First-principles data

According to optB88-vdW, Sn substituting for Al (site 1 of 2) in AgAl4 (I4/m) (1 in 32) has an electronic DOS in a window of about ±0.4 eV centered on the Fermi energy of 0.373 states/eV per atom.
At the MS0 level, a neutral Ti vacancy (Vac_Ti) in Ta3TiV2C6 (P3m1, no. 156) (simulation box of 48 atoms) shows an electronic DOS in a window of about ±0.4 eV centered on the Fermi energy of 0.327 states/eV per atom.
According to BEEF-vdW, CaAg2Cu9 (C2/m, no. 12) has an electronic DOS in a window of about ±0.4 eV centered on the Fermi energy of 0.322 states/eV per atom.
At the LDA level, a substitutional Se impurity at the Te site (Se_Te) in Sc4CuTe (P21/m, no. 11) (substituted fraction x = 1/4) shows an electronic DOS in a window of about ±0.4 eV centered on the Fermi energy of 1.152 states/eV per atom.
At the r²SCAN level, a substitutional Pb impurity at the Ga site (Pb_Ga) in Zr5Co2Ga (I4/mcm, no. 140) (substituted fraction x = 1/4) shows an electronic DOS in a window of about ±0.4 eV centered on the Fermi energy of 1.032 states/eV per atom.
At the N12 level, a substitutional Li impurity at the Ni site (Li_Ni) (site 3 of 3) in FeNi6 (I4/mmm, no. 139) (16.7% Li doping) shows an electronic DOS in a window of about ±0.4 eV centered on the Fermi energy of 1.267 states/eV per atom, a spin polarization ratio near the Fermi energy of -39.42 %, a total spin magnetic moment of the cell of 4.737 Bohr magnetons and a highest spin magnetic moment among all atomic sites of 2.475 Bohr magnetons.
At the rMS-RPBEl level, a neutral Te vacancy (site 4 of 5) in Mo3VS3Te5 (P1) (24-atom cell) (remark: doubtful: the average over energy may be far from the value at the Fermi level itself, and can even change the other way) shows an electronic DOS in a window of about ±0.4 eV centered on the Fermi energy of 0.253 states/eV per atom.
At the HSE06 level, a substitutional Sb impurity at the Te site (Sb_Te) (site 1 of 4) in Pd3SeSTe4 (Cm, no. 8) (substituted fraction x = 1/12) shows an electronic DOS in a window of about ±0.4 eV centered on the Fermi energy of 0.330 states/eV per atom.
At the r²SCAN level, CaLaBi6 (P4/mmm, no. 123) (remark: doubtful) shows an electronic DOS in a window of about ±0.4 eV centered on the Fermi energy of 0.577 states/eV per atom.
According to HSE06, Li substituting for Al in TaCo2Al (Fm-3m) (1 in 8) has an electronic DOS in a window of about ±0.4 eV centered on the Fermi energy of 0.290 states/eV per atom, a spin polarization ratio near the Fermi energy of 30.57 %, a total spin magnetic moment of the cell of 14.11 Bohr magnetons and a highest spin magnetic moment among all atomic sites of 1.321 Bohr magnetons.
According to mBEEF, a neutral Hf vacancy (V_Hf) (17-fold site) in Hf3Cu6Ga5 (C2/m, no. 12) (simulation box of 28 atoms) has an electronic DOS in a window of about ±0.4 eV centered on the Fermi energy of 0.437 states/eV per atom.
At the r²SCAN level, a neutral Zn vacancy (site 3 of 4) in HfTi3Zn8 (P3m1) (36-atom cell) shows an electronic DOS in a window of about ±0.4 eV centered on the Fermi energy of 0.462 states/eV per atom, a spin polarization ratio near the Fermi energy of -1.86 %, a total spin magnetic moment of the cell of 16.55 Bohr magnetons and a highest spin magnetic moment among all atomic sites of 1.478 Bohr magnetons.